UV(BO3)2 [R-3] by r2SCAN+U → B0 148 GPa
Sr4Si4C3 [P21, no. 4] by DFT (r2SCAN) → computed band gap 0.78 eV